DFT results

Calculations on PbIn$_{2}$S$_{4}$ [Pnma] with r²SCAN yield an electron effective mass for density of states calculations of 1.73 m₀, an electron effective mass in the lightest direction of 0.56 m₀, an effective electron mass m$_{n}$* in the direction of largest mass of 1.26 m₀, a CB to CB+1 separation ΔE at the CBM k-point of 0.00 eV, a hole DOS mass of 2.27 m₀ and a minimum eigenvalue of the hole effective-mass tensor of 1.31 m₀. Calculations on O3-type NaCrS$_{2}$ with r²SCAN yield an electron effective mass for density of states calculations of 2.37 m₀, an electron effective mass in the lightest direction of 0.65 m₀, an effective electron mass m$_{n}$* in the direction of largest mass of 1.18 m₀, a CB to CB+1 separation ΔE at the CBM k-point of 0.97 eV, a hole DOS mass of 9.60 m₀ and a minimum eigenvalue of the hole effective-mass tensor of 3.55 m₀. Calculations on RhTeI [C2/m] with r2SCAN+rVV10 yield an electron effective mass for density of states calculations of 1.09 m₀, an electron effective mass in the lightest direction of 0.32 m₀, an effective electron mass m$_{n}$* in the direction of largest mass of 0.62 m₀, a CB to CB+1 separation ΔE at the CBM k-point of 0.50 eV, a hole DOS mass of 3.30 m₀ and a minimum eigenvalue of the hole effective-mass tensor of 1.15 m₀. With r2SCAN+rVV10, we obtain for CsCrBr$_{3}$ [C2/c] an electron effective mass for density of states calculations of 8.10 m₀, an electron effective mass in the lightest direction of 1.98 m₀, a CB to CB+1 separation ΔE at the CBM k-point of 2.04 eV, a hole DOS mass of 7.60 m₀, a minimum eigenvalue of the hole effective-mass tensor of 4.95 m₀ and a maximum eigenvalue of the hole effective-mass tensor of 25.53 m₀. With r²SCAN, we obtain for LaAgO$_{2}$ [R$\bar{3}$m] an electron effective mass for density of states calculations of 0.82 m₀, an electron effective mass in the lightest direction of 0.63 m₀, an effective electron mass m$_{n}$* in the direction of largest mass of 0.98 m₀, a CB to CB+1 separation ΔE at the CBM k-point of 2.06 eV, a hole DOS mass of 17.79 m₀ and a minimum eigenvalue of the hole effective-mass tensor of 3.33 m₀. With r2SCAN+D4, we obtain for ZnMoO2Br4 [C2] an electron effective mass for density of states calculations of 5.19 m₀, a minimum energy separation to the next conduction band for states near the CBM of 0.00 eV, an electron effective mass in the lightest direction of 4.46 m₀, an effective electron mass m$_{n}$* in the direction of largest mass of 8.91 m₀, a CB to CB+1 separation ΔE at the CBM k-point of 0.07 eV and a hole DOS mass of 4.11 m₀. Calculations on LiMnAs [P4/nmm] with r²SCAN yield an electron effective mass for density of states calculations of 1.24 m₀, an electron effective mass in the lightest direction of 0.62 m₀, an effective electron mass m$_{n}$* in the direction of largest mass of 0.83 m₀, a CB to CB+1 separation ΔE at the CBM k-point of 0.00 eV, a hole DOS mass of 2.27 m₀ and a minimum eigenvalue of the hole effective-mass tensor of 0.67 m₀. Calculations on beta-ZrNCl with r2SCAN+rVV10 yield an electron effective mass for density of states calculations of 2.94 m₀, an electron effective mass in the lightest direction of 0.54 m₀, a CB to CB+1 separation ΔE at the CBM k-point of 1.14 eV, a hole DOS mass of 1.04 m₀, a minimum eigenvalue of the hole effective-mass tensor of 1.00 m₀ and a maximum eigenvalue of the hole effective-mass tensor of 1.17 m₀. Calculations on Li2Ba3CuAs3 [P-6m2] with r2SCAN+rVV10 yield an electron effective mass for density of states calculations of 2.08 m₀, an electron effective mass in the lightest direction of 0.61 m₀, an effective electron mass m$_{n}$* in the direction of largest mass of 2.13 m₀, a CB to CB+1 separation ΔE at the CBM k-point of 0.32 eV, a hole DOS mass of 0.97 m₀ and a minimum eigenvalue of the hole effective-mass tensor of 0.29 m₀. Calculations on SbSiTe3 [R-3] with r²SCAN yield an electron effective mass for density of states calculations of 0.15 m₀, an electron effective mass along the lightest direction (r2SCAN) of 0.13 m₀, an effective mass m* of electrons along the axis of largest mass from the r²SCAN meta-GGA of 0.30 m₀, a CB to CB+1 separation ΔE at the CBM k-point of 0.51 eV, a hole DOS mass of 0.57 m₀ and a minimum eigenvalue of the hole effective-mass tensor of 0.28 m₀. With r²SCAN, we obtain for NaScAs2O7 [C2] an electron effective mass for density of states calculations of 0.57 m₀, an electron effective mass in the lightest direction of 0.46 m₀, an effective electron mass m$_{n}$* in the direction of largest mass of 0.75 m₀, a CB to CB+1 separation ΔE at the CBM k-point of 1.20 eV, a hole DOS mass of 6.24 m₀ and a minimum eigenvalue of the hole effective-mass tensor of 3.18 m₀. With r²SCAN, we obtain for AgYS$_{2}$ [I4$_{1}$md] an electron effective mass for density of states calculations of 0.29 m₀, an electron effective mass in the lightest direction of 0.227 m₀, an effective electron mass m$_{n}$* in the direction of largest mass of 0.342 m₀, a CB to CB+1 separation ΔE at the CBM k-point of 0.31 eV, a hole DOS mass of 2.045 m₀ and a minimum eigenvalue of the hole effective-mass tensor of 0.42 m₀. Calculations on Tl4GeO4 [I-4] with r²SCAN yield an electron effective mass for density of states calculations of 2.78 m₀, an electron effective mass in the lightest direction of 0.38 m₀, an effective electron mass m$_{n}$* in the direction of largest mass of 1.79 m₀, a CB to CB+1 separation ΔE at the CBM k-point of 0.77 eV, a hole DOS mass of 2.45 m₀ and a minimum eigenvalue of the hole effective-mass tensor of 1.56 m₀. Calculations on β-SnSe [Cmcm] with r²SCAN yield an electron effective mass for density of states calculations of 0.57 m₀, an electron effective mass in the lightest direction of 0.07 m₀, an effective electron mass m$_{n}$* in the direction of largest mass of 2.05 m₀, a CB to CB+1 separation ΔE at the CBM k-point of 3.24 eV, a hole DOS mass of 0.24 m₀ and a minimum eigenvalue of the hole effective-mass tensor of 0.07 m₀. Experiment gives SnSe (orthorhombic, distorted NaCl, Pnma) a hole mass of 0.15 m_e. With r²SCAN, we obtain for BaGaSbO [R3m] an electron effective mass for density of states calculations of 0.14 m₀, an electron effective mass in the lightest direction of 0.06 m₀, an effective electron mass m$_{n}$* in the direction of largest mass of 0.83 m₀, a CB to CB+1 separation ΔE at the CBM k-point of 2.82 eV, a hole DOS mass of 1.36 m₀ and a minimum eigenvalue of the hole effective-mass tensor of 0.29 m₀. Calculations on Li$_{2}$BiO$_{2}$(OH) [Pm] with r2SCAN+D4 yield an electron effective mass for density of states calculations of 0.64 m₀, a minimum energy separation to the next conduction band for states near the CBM of 3.07 eV, an electron effective mass in the lightest direction of 0.20 m₀, an effective electron mass m$_{n}$* in the direction of largest mass of 5.53 m₀, a CB to CB+1 separation ΔE at the CBM k-point of 3.19 eV and a hole DOS mass of 1.63 m₀.